[DFT (r2SCAN)] MnCo5 in Cmmm: density of states at the Fermi energy = 0.67 per eV per atom
[hybrid DFT (HSE06)] C28H12F4N4O2S2 in P-1: theoretical bandgap energy = 0.75 eV
[DFT (r2SCAN)] Li3La2NpS6 in C2/m: volume = 22.8 Å³ per atom
[r²SCAN+U] Na2NiVF7 in Imma: average partial charge on sodium by Bader partitioning = 0.92 e, average partial charge on nickel by Bader partitioning = 1.50 e, average partial charge on vanadium by Bader partitioning = 2.13 e, average partial charge on fluorine by Bader partitioning = -0.78 e